{"formula": "SiGe", "sg": "P3m1, no. 156", "case": "-0.5% uniaxial strain along [1-100]", "xc": "PBE", "energy relative to the unstrained structure [meV/atom]": 0.248, "σ_uniaxial (tensile > 0) [GPa]": -0.715}
{"formula": "stannite-type Cu2ZnSnSe4", "case": "-2.4% biaxial strain in the (110) plane, other dimensions held", "xc": "PBEsol", "energy relative to the unstrained structure [meV/atom]": 13.59, "mean biaxial stress (tension positive) [GPa]": -4.059}
{"formula": "In3GaAl2N6", "sg": "P3m1, no. 156", "case": "+1.6% uniaxial strain along [11-20]", "xc": "PET-OMat-S (machine-learned potential)", "energy relative to the unstrained structure [meV/atom]": 2.162, "σ_uniaxial (tensile > 0) [GPa]": 3.137}
{"formula": "Pd5IrGeSi2", "sg": "Amm2, no. 38", "case": "-1.5% biaxial strain in the (010) plane", "xc": "PET-OMAD-S (machine-learned potential)", "energy relative to the unstrained structure [meV/atom]": 3.534, "mean biaxial stress (tension positive) [GPa]": -2.597}